First-principles data

We ran r2SCAN on YIr2Al3 [P6/mmm] and found that its ρ(300 K) is 22 μΩ-cm.